DFT results

crystal; symmetry; system; theory; remark; result
NiPtAg2Ru4; P4/mmm; -; DFT-r2SCAN; -; N(E) within ~0.4 eV of E_F 1.425 states/eV per atom
AgCu2Sb; P3m1; +1.5% strain applied along the [11-20] axis; DFT-PBE; -; "N(E) within ~0.4 eV of E_F 0.365 states/eV per atom; strain energy per atom 0.397 meV/atom; longitudinal stress in uniaxial tension (+) or compression (−) 0.395 GPa"
InB5N3P3; P3m1; -; r2SCAN+rVV10; -; N(E) within ~0.4 eV of E_F 0.212 states/eV per atom
Sr3Hf3Al16; C2/m; ε_biax = -1% in the (001) plane; DFT-PBE; -; "N(E) within ~0.4 eV of E_F 0.391 states/eV per atom; mean biaxial stress (tension positive) -1.441 GPa"
PtCrO2; C2/m; -; DFT (LDA); -; "N(E) within ~0.4 eV of E_F 0.214 states/eV per atom; maximum local spin moment 2.387 Bohr magnetons"
Bi2Se; P-3m1; ε_biax = -2.4% in the (10-10) plane; DFT-PBEsol; doubtful; N(E) within ~0.4 eV of E_F 0.419 states/eV per atom
Au3Ag2Cu7; P-4m2; -; WC; doubtful; N(E) within ~0.4 eV of E_F 0.247 states/eV per atom
TiCrO4; Pmn21; +0.75% shear strain between [010] and [001]; DFT-PBEsol; -; "N(E) within ~0.4 eV of E_F 0.195 states/eV per atom; spin polarization around the Fermi energy 99.77 %; maximum local spin moment 1.633 Bohr magnetons; strain energy per atom 0.071 meV/atom; shear stress τ 0.288 GPa"
TiHfCN; Cm; +1.5% strain applied along the [010] axis; DFT-PBEsol; -; "N(E) within ~0.4 eV of E_F 0.287 states/eV per atom; strain energy per atom 3.388 meV/atom; longitudinal stress in uniaxial tension (+) or compression (−) 6.830 GPa"
RuPtAgAl; P-43m; -; DFT-PBEsol; -; "N(E) within ~0.4 eV of E_F 0.804 states/eV per atom; spin polarization around the Fermi energy -8.33 %; total energy with respect to the F-43m-ordered phase 6.363 meV/atom"
Ti3Co2Ni2Si5; Pmm2; -; AM05; -; N(E) within ~0.4 eV of E_F 0.400 states/eV per atom
CoCd2; Fddd; -; PW91; -; "N(E) within ~0.4 eV of E_F 0.689 states/eV per atom; spin polarization around the Fermi energy -40.96 %; maximum local spin moment 1.134 Bohr magnetons"
ZrHf3Si4; Cmc21; Cmc21 order with 50% unlike pairs; DFT (LDA); -; N(E) within ~0.4 eV of E_F 0.285 states/eV per atom
ordered Zr0.25Ti0.75Si; Cmc2_1; -; DFT-PBEsol; -; N(E) within ~0.4 eV of E_F 0.388 states/eV per atom
TaNbC2; P-6; -; DFT-r2SCAN; -; N(E) within ~0.4 eV of E_F 0.479 states/eV per atom
Nb4CN3; P-6m2; -; DFT-PBE; -; N(E) within ~0.4 eV of E_F 0.428 states/eV per atom
La2YTi3O9; P-3m1; under 8 GPa; DFT (LDA); -; N(E) within ~0.4 eV of E_F 0.378 states/eV per atom
Ta2Si2CGe3; Cmm2; under 4 GPa; DFT-PBE; -; N(E) within ~0.4 eV of E_F 0.407 states/eV per atom
MnNi; Amm2; +3% uniaxial strain along [010], other dimensions held; optB88-vdW; doubtful: the average over energy may be far from the value at the Fermi level itself, and can even change the other way; N(E) within ~0.4 eV of E_F 1.256 states/eV per atom
ordered Mo0.375W0.625N; C2/m; -2.4% strain applied along the [001] axis; DFT-PBE; -; "N(E) within ~0.4 eV of E_F 0.409 states/eV per atom; strain energy per atom 12.33 meV/atom; longitudinal stress in uniaxial tension (+) or compression (−) -15.85 GPa"
RhCo; Fd-3m; -; DFT-PBEsol; -; "N(E) within ~0.4 eV of E_F 1.319 states/eV per atom; spin polarization around the Fermi energy -23.27 %; maximum local spin moment 1.802 Bohr magnetons"
Hf5ZrCN5; Cm; -2.4% uniaxial strain along [001]; DFT-r2SCAN; -; "N(E) within ~0.4 eV of E_F 0.270 states/eV per atom; strain energy per atom 8.708 meV/atom; longitudinal stress in uniaxial tension (+) or compression (−) -10.16 GPa"
ordered Zr1.5Ti1.5CN2; Cm; -; DFT-r2SCAN; -; N(E) within ~0.4 eV of E_F 0.331 states/eV per atom
HfRu2IrO8; C2/m; -; DFT-PBE; -; N(E) within ~0.4 eV of E_F 0.646 states/eV per atom